DFT results

formula; symmetry; functional; HSE06 refractive index; birefringence at the HSE06 level
tetragonal B2CS; I-42d, #122; HSE06, on the structure from r2SCAN, of the electrons alone, at long wavelengths; 2.670; 0.107
orthorhombic Cu3NbS4; I222, #23; HSE06, on the structure from r2SCAN+rVV10, of the electrons alone, at long wavelengths; 2.756; 0.389
tetragonal Be2N2Sr; I4/mcm, #140; HSE06, on the structure from r2SCAN, of the electrons alone, at long wavelengths; 2.118; 0.015
cubic Cs2I6TlY; Fm-3m, #225; HSE06, on the structure from HSEsol, of the electrons alone, at long wavelengths; 1.895; 0.000
tetragonal HgNa2O2; I4/mmm, #139; HSE06, on the structure from r2SCAN, of the electrons alone; 1.805; 0.182
orthorhombic CsCuS; Cmcm, #63; HSE06, on the structure from r2SCAN+rVV10, of the electrons alone, at long wavelengths; 1.904; 0.375
ZnBe2N2; I-4m2; HSE06, on the structure from r2SCAN, of the electrons alone, at long wavelengths; 2.196; 0.155
hexagonal AlCFO3; P-62c, #190; HSE06, on the structure from HSE06, of the electrons alone, at long wavelengths; 1.450; 0.144
trigonal Cu2MgS2; P-3m1, #164; HSE06, on the structure from HSE06, of the electrons alone; 2.582; 0.040
tetragonal AsBeNa; P4/nmm, #129; HSE06, on the structure from r2SCAN+rVV10, of the electrons alone, at long wavelengths; 2.705; 0.323
rhombohedral F6FeTl; R-3, #148; HSE06, on the structure from r2SCAN+U, of the electrons alone, at long wavelengths; 1.612; 0.036
trigonal F6Li2Si; P312, #149; HSE06, on the structure from r2SCAN0, of the electrons alone, at long wavelengths; 1.379; 0.013
tetragonal Be2PdS3; P4_2/mmc, #131; HSE06, on the structure from HSEsol, of the electrons alone, at long wavelengths; 2.606; 0.076
tetragonal Ag2O4PRb; I-42m, #121; HSE06, on the structure from HSE06, of the electrons alone; 1.761; 0.025
rhombohedral ordered MgSe0.2S0.8; R-3m, #166; HSE06, on the structure from r2SCAN+rVV10, of the electrons alone, at long wavelengths; 2.267; 0.008